Calculated properties

GaN/SiO2 heterostructure formed on the polar surfaces of GaN, Ga atom (bonded to 3 N at 1.90 to 1.91 Å and 1 S at 2.25 Å; bonded to the added S; 1.5 Å into the GaN from the interface at the N face (000-1) of GaN) at an N dangling bond (backed by three Ga) with S in place of the N (charge 0; 0.4 Å into the GaN from the interface at the N face (000-1) of GaN) in a stack by HSE06 (remark: one small model of the interface) → ground-state intrinsic atomic orbital (IAO) charge on the gallium atom 0.73 e
Al2SiO5/GaN(0001), Ga atom (bonded to 1 O at 1.91 Å and 3 N at 1.92 to 1.96 Å; bonded to the added O; 1.6 Å into the GaN from the interface at the N face (000-1) of GaN) at an N dangling bond (backed by three Ga) with O in place of the N (charge 0; 1.2 Å into the GaN from the interface at the N face (000-1) of GaN) in a stack by HSE06 (remark: one small model of the interface) → ground-state intrinsic atomic orbital (IAO) charge on the gallium atom 0.94 e